DFT results

* Si substituting for Al at the Σ3 (112)[11̄0] symmetric tilt grain boundary in CsCl-type RuAl, 1.15 solute atoms per nm²: RPBE (remark: not checked against measurements; the solute's site lies off the boundary plane) energy of segregation from the same kind of site in bulk RuAl to the most stable site (negative if bound) 0.07 eV